DFT-PBEsol run on Mg diffusion along the coincidence interface of Mo(001) with TiN(001), matched at 8:9 surface cells, rotated by 45°, TiN strained by -0.7% and -0.7% (remark: the same calculation in r2SCAN missed its lab check; an idealized interface) finished: migration barrier of the pair of substitutional Mg and a vacancy on Mo sites (along [010]) = 1.80 eV, migration barrier of the pair of substitutional Mg and a vacancy on Mo sites (along [-100]) = 1.80 eV, migration barrier of the Mg interstitial or interstitialcy (along [010]) = 1.88 eV, migration barrier of the Mg interstitial or interstitialcy (along [-100]) = 1.88 eV